DFT results

| compound | case | theory | remark | result |
|---|---|---|---|---|
| 3C-SiC | As dopant on a C site, charge state +1, free-carrier scattering neglected, defect concentration 1 × 10²⁰ cm⁻³ | r2SCAN + T-matrix and Boltzmann transport | this method missed its lab check on dopants that give free carriers; the defect's scattering is probably a little low | ⟨τph-def⁻¹⟩ at 2 THz 0.45 ns⁻¹; ⟨τph-def⁻¹⟩ at 3 THz 3.4 ns⁻¹; ⟨τph-def⁻¹⟩ at 4 THz 23 ns⁻¹; ⟨τph-def⁻¹⟩ at 6 THz 320 ns⁻¹; ⟨τph-def⁻¹⟩ at 8 THz 100 ns⁻¹; ⟨τph-def⁻¹⟩ at 12 THz 84 ns⁻¹ |
| YAG (Al5Y3O12) | Ta interstitial defect | HSE06 | a lower state may be missing; spin-orbit coupling matters here, and is left out; less sure for a partly filled d or f shell; the host's gap may be too narrow; this method missed its lab check | (+4/+3) charge transition level above the VBM 3.91 eV; (+4/+3) charge transition level below the CBM 2.39 eV; (+3/+2) charge transition level above the VBM 4.54 eV; (+3/+2) charge transition level below the CBM 1.75 eV; (+2/+1) charge transition level above the VBM 5.14 eV; (+2/+1) charge transition level below the CBM 1.16 eV |
| SiO2(101) (α-cristobalite, single SiOH: 4.9 nm⁻²) | O atom (in C8H21HfO4; bonded to H, C and Hf; donating an H bond to O) of reacted Hf(OEt)4 (turned into C8H21HfO4 (with H from the slab, on O)), surface concentration Γ = 0.61 nm⁻² | HSE06 ΔSCF on r2SCAN+rVV10 geometries | its lab check passed, but had no case like this; other products may be lower | O 1s core ionization energy (relative to the vacuum level of the surface with no adsorbate, calibrated using one experimental peak) 538.85 eV; EB(O 1s) − EB(substrate O 1s) 0.90 eV |
| the reaction CHCHC* → CHC* + CH* on Al-terminated γ-TiAl(110) | - | rev-vdW-DF2 | not checked against measurements | ΔE of reaction with adsorbates at infinite separation -0.46 eV |
| reaction VO(NH2)2(g) + e⁻ → V(NH2)2⁺(g) + O⁻(g) + e⁻ | - | r2SCAN-D4//ωB97X-D3(BJ) | not checked against measurements | thermodynamic threshold energy at 0 K 12.25 eV |
| amorphous SiO2 with one OH group to six Si (modelled as Si36O75H6) | reaction Si-O + NH3 → Si-NH2 + H-O of one molecule with one Si-O bond, at one 1.62 Å bond picked for a low product, with the attacked Si bonded to 4 O, and the leaving O to 2 Si at an angle of 152° to the bond | r2SCAN+rVV10 | the glass is a bond-switching model | ZPE correction to the energy of the unreacted molecule next to the bond (relative to the free gas and bare glass) 0.10 eV; ZPE correction to the reaction energy (from the gas-phase molecule and pristine glass) 0.09 eV |
| clean Co(0001) | reaction CoCp2 → C10H9Co* + H* (by C-H scission; CoCp2 = bis(cyclopentadienyl)cobalt), 0.84 nm² surface unit cell | rev-vdW-DF2//r2SCAN+rVV10 | not checked against measurements | final-state energy with products adsorbed, relative to reactants at infinite separation -1.80 eV |
| monoclinic Hf0.75Zr0.25O2 (P21/c) missing 4.69% of its O atoms, with the resulting vacancies uncompensated | stress-free, Hf24Zr8O61 SQS supercell, one configuration | r2SCAN+rVV10 | not checked against measurements | computed bandgap (counting any defect levels) 1.11 eV |